compound & symmetry & case & method & remark & surface energy γ [J/m^2] \\
\hline
Mg$_4$TeSe$_2$S & P-4m2, No. 115 & (114) surface plane & r2SCAN+rVV10 & - & 0.58 \\
Rb4NaTa5O15 & Pm & (001) surface & r2SCAN & may be polar & 0.92 \\
Tl$_2$PbZrS$_4$ & C2/c, No. 15 & (100) surface plane & r2SCAN & - & 0.18 \\
orthorhombic beryllium silicon nitride & Pna2$_1$, No. 33 & (010) surface plane & r2SCAN+rVV10 & - & 2.81 \\
KSbP$_2$S$_6$ & P2$_1$, No. 4 & (001) surface plane & r2SCAN & - & 0.18 \\
Ag2HgSiO4 & Fmm2 & (100) surface & r2SCAN & - & 0.48 \\
PKU-5 (Al4B6O15) & - & (40-41) surface & r2SCAN & may be polar & 1.41 \\
dihafnium silicide & I4/mcm, No. 140 & (211) surface plane & r2SCAN & - & 2.27 \\
GaAl2P3 & Cc & (33-1) surface & r2SCAN & - & 1.00 \\
TiCuSn & P6$_3$mc, No. 186 & (11-20) surface plane & r2SCAN+rVV10 & - & 1.59 \\
Ti$_4$ON & Fdd2, No. 43 & (101) surface plane & r2SCAN & - & 2.28 \\
L12 Fe3Ga & Pm-3m & (111) surface & r2SCAN & - & 1.99 \\
VFe & Fd-3m, No. 227 & (110) surface plane & r2SCAN & - & 2.49 \\
ilmenite nickel titanate & - & (0001) surface plane & r2SCAN & - & 1.13 \\
Y3MoO6 & R-3 & (21-34) surface & r2SCAN+U & - & 1.41 \\
Mg2Al2Se4S & P3m1 & (01-12) surface & r2SCAN+rVV10 & - & 0.64 \\